DFT results

Formula	Space group	Theory	Average volume per atom [Å^3/atom]
Mg2CdZn2Te5	I-4m2	PET-MAD-S 1.6 (machine-learned potential)	31.8
NaCN	Pnma	r²SCAN+D4	26.0